First-principles data

tungsten disilicide (WSi2) (I4/mmm, tetragonal) by r2SCAN (remark: not checked against measurements) -> bulk ballistic G/A along [100] (T = 300 K) 0.129 ×10¹⁵ S/m²
reaction Co(acac)2* + H* → Co(acac)* + Hacac* on Si-terminated CoSi2(111), Hacac: acetylacetone (enol), acac: acetylacetonate by r2SCAN+rVV10//rev-vdW-DF2 (remark: the same calculation in rev-vdW-DF2 missed its lab check; a lower path, on which other bonds change too, may exist; only an estimate, as no saddle converged) -> activation barrier from reactants adsorbed at infinite separation 1.00 eV
Hf2In5 (P4/mbm, tetragonal), r2SCAN structure by HSE06 -> specific Sharvin conductance, (001) plane 0.537 ×10¹⁵ S/m², specific Sharvin conductance, (100) plane 0.217 ×10¹⁵ S/m², specific Sharvin conductance, (110) plane 0.206 ×10¹⁵ S/m², specific Sharvin conductance, (101) plane 0.519 ×10¹⁵ S/m², specific Sharvin conductance, (111) plane 0.503 ×10¹⁵ S/m²
intermediate in the aqueous oxidation of the Si-Si bond of SiH(OH)2-SiH3 (a cluster model of silicon) by HO2⁻, 3 further explicit waters, etchant at 1 mol/L, multistep oxidation; at this point: adduct by ωB97M-V/SMD//B3LYP-D4 -> Wiberg bond index (WBI) for the Si-Si bond to the departing group 0.85, intrinsic atomic orbital (IAO) charge on the Si center 1.25 e, q_IAO(leaving Si) 0.25 e
amorphous In-Ga oxide (In:Ga = 1:1), O atom (bonded to 1 In and 2 Ga; 3.65 Å from the defect) at an O vacancy holding one H (charge -1; as H on metal; the missing O was bonded to 4 In; nearest metals In at 2.1 Å, In at 2.3 Å, In at 2.3 Å, In at 2.6 Å and Ga at 3.1 Å) by HSE06 on r2SCAN geometries (remark: such values missed their lab check; a learned potential made the glass; it may ionize in a larger cell; metals trap two of the electrons, and in HSE06 such forms are almost never as stable as charge +1) -> C_Q(¹⁷O) 3.52 MHz
(010)-oriented 180° domain boundary in polar orthorhombic ZrO2, space group Pca2_1, with the tetragonal pattern kept and the polar layers in register, strained across the polar axis by -3% along a and 0% along b by r2SCAN (remark: not checked against measurements; the wall didn't survive in r2SCAN+rVV10) -> domain wall energy 252.4 mJ/m², wall-migration barrier for the entire wall advancing one step, each O staying in its own cation tetrahedron 22.8 mJ/m²
the gas-phase reaction ZnCl2(NH2Me) → ZnCl2 + MeNH2 by ωB97M-V//PBE0-D3(BJ) (remark: not checked against measurements) -> bond strength as the dissociation enthalpy at T = 298 K 94.1 kJ mol⁻¹, Gibbs free energy of reaction at 298 K and 1 bar 58 kJ mol⁻¹, Gibbs free energy of reaction at 500 K and 1 bar 31 kJ mol⁻¹, Gibbs free energy of reaction at 700 K and 1 bar 5 kJ mol⁻¹
Ni (Fm-3m), adsorbed atomic S on the (111) surface, unreconstructed, with the B step (close-packed, with a triangular microfacet), on the vicinal (332) surface with terraces 11.3 Å wide, one S per 7.3 Å of step, with S at the step, in an hcp hollow, bonded to 1 Ni of the step's edge and 2 Ni of the terrace by PBEsol -> local magnetic moment on S 0.0 μB